LuScO2Br2 (space group P4mm), sheet, 2 layers
functional: MACE-MPA-0+D3(BJ) (machine-learned potential)
cleavage energy: 0.37 J/m2